Compound	Symmetry	Case	Theory	Remark	Formation energy from the elements [eV atom⁻¹]
Ag1 Cs2 F4	I4/mmm, no. 139	-	PBE	-	-2.1
Hg3 Pb3 S2 Se4	P4mm, no. 99	-	r2SCAN	-	-0.3
MoTaCSi	R3m	-	PBEsol	-	-0.3
Mo1 S2 Se2 Sn1	Cm, no. 8	-	PET-OMat-S (machine-learned potential)	doubtful: it includes the strain energy of another functional's geometry	-0.3
B4 Ni1 Sc1	Pbam, no. 55	-	PBE	-	-0.6
Al1 Ga2 P3	P3m1, no. 156	-	r2SCAN	-	-0.6
O6 Sn1 Sr2 Zr1	P4/mbm, no. 127	-	MACE-MPA-0 (machine-learned potential)	-	-2.9
Cd1 Se1 Te3 Zn3	P3m1, no. 156	-	PBE+D3(BJ)	doubtful: it includes the strain energy of another functional's geometry	-0.4
Pt4 Se10 Zr1	P3̄m1, no. 164	-	PBE	doubtful: it includes the strain energy of another functional's geometry	-0.6
Cd1 O3 Sn1	R32, no. 155	-	SevenNet-l3i5+D3(BJ) (machine-learned potential)	-	-1.5
LiBaF3	Pm-3m	-	PET-MAD-S 1.6 (machine-learned potential)	-	-3.8
Al2 Ni3 Ti1	P3̄m1, no. 164	-	PBEsol	-	-0.6
Ga1 In1 P2	P3m1, no. 156	-	PET-OMat-S+D3(BJ) (machine-learned potential)	-	-0.3
CuInS2	-	sheet	PBEsol	doubtful: it includes the strain energy of another functional's geometry	-0.2
As1 I1 Mo1	P6̄m2, no. 187	-	PET-OMat-S (machine-learned potential)	doubtful: it includes the strain energy of another functional's geometry	0.3
Cd1 P4 S1 Ti4	I4/mmm, no. 139	-	PBE	doubtful: it includes the strain energy of another functional's geometry	-0.6